DFT results

[r2SCAN] Zr3Cu4Ge4 [No. 71], (015) surface: surface energy = 1.5 J/m²
[HSE06] CsAcO2 [P-3m1]: computed least direct gap = 2.98 eV
[r2SCAN] RhCu2Be2 [No. 123]: net moment = 0.0 μB per atom
[PBE] TlSr2TaO6 [R3]: computed band gap = 2.3 eV
[PET-MAD, on a structure that it relaxed and DFT didn't] TiOs2Ga2 [No. 139], (001) surface: adsorption energy of H by a learned potential, which relaxed the structure = -0.01 eV, adsorption energy of N by a learned potential, which relaxed the structure = 0.82 eV, adsorption energy of H less that of N by a learned potential, which relaxed the structure = -0.82 eV
[HSE06] PbInF7 [No. 14]: computed least direct gap = 4.08 eV
[r²SCAN] Al4AsSb3 on +0.45%-strained In2PAs (anion first) (remark: positive if it keeps its carrier in the second material): valence band offset = -0.296 eV, conduction band offset = 0.796 eV
[PBEsol] TiN: the TiN(001) surface with 2 Cl and 1 H added, and 1 Ti removed, structure 66dab0: energy from the start = -2.11 eV
[r2SCAN] Ag3Te2 [No. 129], (001) surface: surface energy = 0.1 J/m²
[TASK] In3SnCl5 [No. 7]: computed excess of the least direct gap over the band gap in TASK = 0.00 eV
[r²SCAN+rVV10] RhTaO4 [No. 109]: bulk modulus = 255 GPa
[LDA] Al on 3-plane AlP on GaP(110): electron barrier = 1.97 eV, log10 of the density of mid-gap states = 13.01 per eV and cm², work of separation = 2.12 J/m²
[r2SCAN] Co5Ir3P4 [P-4m2]: density = 11.13 g/cm³, energy above competing phases = 16 meV/atom, cohesive energy = 5.33 eV/atom, states at Fermi level = 0.37 per eV per atom
[r²SCAN] ZnTe with a CdTe content of 10% and arsenic doping of 10^16.6 cm⁻³, for a growth temperature of 500 °C and an anion share of 0.5 (remark: an upper limit): log10 of the compensating charge per cm³ = 12
[r2SCAN] Mg10Pd9Au2 [I4mm], (114) surface: surface energy = 1.2 J/m²
[r²SCAN+rVV10] Rb2ZrO2S [No. 63]: net moment = 0.0 μB per atom